Computed values

crystal; symmetry; system; functional; remark; surface energy [J/m2]
trigonal Cu2SiSe3(10-11) surface; P31, #144; -; r2SCAN meta-GGA; may be polar; 0.41
monoclinic Cu7TiTa7TcN16(130) surface; C2/m, #12; -; r2SCAN meta-GGA; perhaps lowered by a distortion; 1.09
Li2H4TeO6; P1; (100) surface; r2SCAN+rVV10; -; 0.50
tetragonal HfNi2Pt(111) surface; P4/mmm, #123; no spin; r2SCAN meta-GGA; -; 2.06
CaO2; Pa-3; (511) surface; r2SCAN+rVV10; may be polar; 1.06
MgInAlS4; P4122; (210) surface; r2SCAN+rVV10; -; 0.75
cubic YPd6Sn(111) surface; Fm-3m, #225; -; DFT (PBEsol); -; 1.45
orthorhombic SrNd2Os3Si9(111) surface; Fmm2, #42; -; r2SCAN meta-GGA; -; 1.47
orthorhombic SiC2H3F3(011) surface; Pma2, #28; -; r2SCAN+rVV10; -; 0.10
WO3; Pbcm; (10-2) surface; r2SCAN meta-GGA; perhaps lowered by a distortion; 1.46
rhombohedral La2Ir5Ga2(0001) surface; R-3m, #166; -; r2SCAN meta-GGA; -; 1.73
TaIr; P4/mmm; (100) surface; r2SCAN meta-GGA; -; 3.09
tetragonal Li2ZnSe2(101) surface; P-4m2, #115; -; r2SCAN+rVV10; -; 0.56
Cr4ZrN5; I4/m; (112) surface; r2SCAN meta-GGA; -; 2.08
tetragonal Zr4NiGe(103) surface; I422, #97; no spin; DFT (PBEsol); -; 2.03
Ca7Nb2O12; R32; (10-11) surface; r2SCAN meta-GGA; perhaps lowered by a distortion; 1.25
Pt2GeSi; P21/m; (10-1) surface; r2SCAN meta-GGA; -; 1.23
trigonal Sc2SnO(02-21) surface; P3121, #152; -; r2SCAN meta-GGA; -; 1.09
double perovskite Ca2CoTaO6(10-1) surface; -; no spin; r2SCAN meta-GGA; -; 1.67
monoclinic ordered Ni2Ge0.5Si0.5(001) surface; P21/m, #11; no spin; r2SCAN meta-GGA; -; 1.70
tetragonal TiMo2B2(221) surface; P4/mbm, #127; -; r2SCAN meta-GGA; -; 3.34
orthorhombic CdBe3Se4(010) surface; Pna21, #33; -; r2SCAN+rVV10; -; 0.55
tetragonal Ta6Ni16Ga4Ge3(101) surface; I4/mmm, #139; no spin; r2SCAN meta-GGA; -; 2.21
orthorhombic MgHf2O5(110) surface; Cmcm, #63; -; r2SCAN meta-GGA; -; 1.02